First-principles data

With DFT-r2SCAN, we obtain for a sheet of Sb2SeTe2 a unit-cell parameter a of 4.205 Å, an average nearest-neighbor distance ⟨dNN⟩ of 2.958 Å, a thickness t measured between outermost atomic centres of 7.247 Å, a d_min(Sb–first shell) of 2.823 Å and a maximum distance from Sb to its first-shell neighbors of 3.166 Å.